DFT results

Compound & Case & Method & Remark & Result \\
\hline
amorphous Si$_{2}$N$_{2}$O (1.7 NH$_{2}$/nm², 3.4 OH/nm², 3.4 NH/nm²) & reaction O-H* + Ge2H6 → O-GeH3* + GeH4, 1.18 nm² periodic slab, gas held at 10 Pa & transition-state theory on rev-vdW-DF2//r²SCAN+rVV10 & this method missed its lab check on sticking probabilities; a lower path may exist; its edge-sharing tetrahedra may be unusually reactive; one patch of a glass that a learned potential made; the saddle may be that of another motion; the slab has a lower form; with estimated vibrations & log10 of the rate constant of the reaction from the adsorbed state in s⁻¹ (250 °C) -4.0 \\
monoclinic (P21/c) ZrO2 with Er on 6.25% of the cation sites and compensating vacancies on 1.56% of the O sites & clamped to the polar phase's (001) plane at 0% biaxial strain, in its own lowest orientation, one quasi-random Zr30Er2O63 cell & DFT-LDA & not checked against measurements & shortest edge of the pseudocubic cell 5.030 Å; middle edge of the pseudocubic cell 5.219 Å; longest edge of the pseudocubic cell 5.263 Å \\